Computed values

We ran r2SCAN+U on henmilite (Ca2Cu[B(OH)4]2(OH)4) and found that its Néel temperature T_N is 1.8 K, its molecular-field ordering temperature is 4.1 K, its θ_CW is -4.0 K, its energy span of the magnon dispersion is 2.1 meV, its maximum spin wave speed c_max is 1.3 km s⁻¹ and its slowest magnon speed is 0.07 km s⁻¹.
We ran r2SCAN meta-GGA on La2Zn12Al5 [#166] and found that its volume is 17 Å³ per atom.
We ran r2SCAN meta-GGA on PdRuO4 [#65] and found that its DOS(E_F) is 0.30 per eV per atom.
When La3RhGa [#12] is calculated with r2SCAN meta-GGA, the per-atom electron population of the occupied Ga(4s) states is 1.2, the centroid of the occupied Ga 4s PDOS (E_F = 0) is -5.72 eV, the per-atom electron population of the occupied Ga(4p) states is 2.1 and the centroid of the occupied Ga 4p PDOS (E_F = 0) is -1.16 eV.
We ran r2SCAN meta-GGA on 211 MAX phase Zr2AlC and found that its average Zr Bader charge is 1.58 e, its average Al Bader charge is -0.96 e and its average C Bader charge is -2.19 e.
When SrSe3 [#4] is calculated with r2SCAN+SOC, the magnitude of the valence-band spin splitting is 23 meV and the conduction-band spin splitting is 76 meV.
When Nb2MnFe3 [#166] is calculated with r2SCAN meta-GGA, the ΔH_f is 0.0 eV per atom.
When Sr2MnTeO6 [#87] is calculated with r2SCAN+U, the per-atom electron population of the occupied O(2p) states is 5.2 and the O 2p-band center vs. VBM (occupied states) is -3.64 eV.